DFT results

crystal & symmetry & system & method & result \\
\hline
orthorhombic In$_4$AlAsSb$_4$ & #44 & - & hybrid DFT (HSE06) & formation energy from the elements -0.25 eV atom⁻¹ \\
monoclinic Cd$_3$Zn$_3$S$_4$Se$_2$ & #5 & (100) surface, 6.0 Å slab & hybrid DFT (HSE06) & surface energy σ 0.39 J m-2 \\
triclinic Pb$_3$CdSn$_3$Te$_7$ & #1 & neutral point defect $\mathrm{Pb_{Te}}$ (site 4 of 7), 28-atom host supercell, chemical potentials taken from the elemental phases & PET-OMat-S (machine-learned potential) & ΔE$_f$ 1.84 eV \\
Rh & - & point defect $\mathrm{Al_{Rh}}$, 1 in every 27 substituted & DFT-PBEsol & substitution energy E$_{sub}$ -1.79 eV \\